Computed values

Ba3Hf3As2P4 [P-1] by HSE06 → mean density of states in a window of roughly ±0.4 eV centred on E_F 0.102 states/eV per atom, ΔE_mix vs. R-3m BaHfAs2 and R-3m BaHfP2 2.656 meV per atom
YScSe2 [P4/mmm], neutral Y interstitial, 32-atom cell by HSE06 (remark: doubtful: a label or description may not fit the structure that was computed) → mean density of states in a window of roughly ±0.4 eV centred on E_F 0.419 states/eV per atom